{"compound": "IrMn3Ag2", "space_group": "Pm", "system": "under biaxial strain of -2% in the (001) plane", "method": "HSE06", "net magnetic moment μ [Bohr magnetons per atom]": 0.71}
{"compound": "manganese(II) telluride", "space_group": "P63/mmc", "system": "under biaxial strain of -1% in the (0001) plane", "method": "HSE06", "net magnetic moment μ [Bohr magnetons per atom]": 0.00}
{"compound": "Ni2AuZn", "space_group": "P4/mmm", "system": "under 2.5 GPa pressure", "method": "LDA (VWN)", "net magnetic moment μ [Bohr magnetons per atom]": 0.00}
{"compound": "gadolinium(III) hydride", "space_group": "P63/mmc", "system": "under biaxial strain of -1% in the (0001) plane", "method": "PBEsol", "net magnetic moment μ [Bohr magnetons per atom]": 1.75}
{"compound": "MnGeO2", "space_group": "Cmc21", "system": "ε_biax = +2% in the (010) plane, all other strains zero", "method": "LDA+U", "net magnetic moment μ [Bohr magnetons per atom]": 0.00}
{"compound": "La2FeCdO6", "space_group": "R-3", "method": "PBEsol", "net magnetic moment μ [Bohr magnetons per atom]": 0.20}
{"compound": "cubic PbVO3", "space_group": "Pm-3m", "method": "mBEEF", "net magnetic moment μ [Bohr magnetons per atom]": 0.20}
{"compound": "Ba2CoB2O6", "space_group": "R-3m", "system": "+3.6% biaxial strain in the (0001) plane", "method": "r²SCAN", "net magnetic moment μ [Bohr magnetons per atom]": 0.27}
{"compound": "CsCl-type CoSi", "space_group": "Pm-3m", "system": "spins alternating (110) planes", "method": "HSE06", "net magnetic moment μ [Bohr magnetons per atom]": 0.00}
{"compound": "copper(II) aluminate spinel", "system": "-0.5% uniaxial strain parallel to [111]", "method": "r²SCAN", "net magnetic moment μ [Bohr magnetons per atom]": 0.14}
{"compound": "V2Sn2S3Se5", "space_group": "P3m1", "system": "spins ferromagnetic", "method": "HSEsol", "net magnetic moment μ [Bohr magnetons per atom]": 0.17}
{"compound": "La4Ni3PtO10", "space_group": "P-1", "system": "ε_biax = -3% in the (001) plane, all other strains zero", "method": "HSEsol", "net magnetic moment μ [Bohr magnetons per atom]": 0.22}
{"compound": "Fe5Co2Pt2Ni", "space_group": "P4mm", "system": "+2.4% biaxial strain in the (100) plane, other dimensions held", "method": "PBEsol", "net magnetic moment μ [Bohr magnetons per atom]": 1.87}
{"compound": "MgCo2AsP", "space_group": "Fmm2", "system": "ordered, space group Fmm2", "method": "HSE06", "net magnetic moment μ [Bohr magnetons per atom]": 0.28}
{"compound": "ZnCuAl4O8", "space_group": "F-43m", "system": "under 8 GPa pressure", "method": "LDA", "net magnetic moment μ [Bohr magnetons per atom]": 0.07}
{"compound": "Li2MnCl4", "space_group": "I-4", "system": "collinear up-up-down state", "method": "BEEF-vdW", "net magnetic moment μ [Bohr magnetons per atom]": 0.24}
{"compound": "LaCrCl2F4", "space_group": "I4/mmm", "system": "magnetic moments reversed on every other (001) plane", "method": "r²SCAN", "net magnetic moment μ [Bohr magnetons per atom]": 0.00}
{"compound": "calcium manganate", "space_group": "Pm-3m", "method": "HSE06", "remark": "not the ground state", "net magnetic moment μ [Bohr magnetons per atom]": 0.60}
{"compound": "VIrCoSn", "space_group": "F-43m", "method": "r²SCAN", "net magnetic moment μ [Bohr magnetons per atom]": 0.75}
{"compound": "SmCoGe", "space_group": "P4/nmm", "method": "HSE06", "net magnetic moment μ [Bohr magnetons per atom]": 2.12}
{"compound": "FePtPd3Mn3", "space_group": "Pmm2", "method": "r²SCAN", "remark": "not the ground state", "net magnetic moment μ [Bohr magnetons per atom]": 2.05}
{"compound": "EuIr2Sb2", "space_group": "I4/mmm", "system": "keeping the EuNi2Sb2 lattice", "method": "PBEsol", "net magnetic moment μ [Bohr magnetons per atom]": 1.43}
{"compound": "V5WFe4", "space_group": "P4/mmm", "method": "rVV10", "remark": "doubtful", "net magnetic moment μ [Bohr magnetons per atom]": 0.27}
{"compound": "MnGa4", "space_group": "Im-3m", "system": "+1.5% shear strain between [110] and [001]", "method": "rVV10", "remark": "not the ground state", "net magnetic moment μ [Bohr magnetons per atom]": 0.12}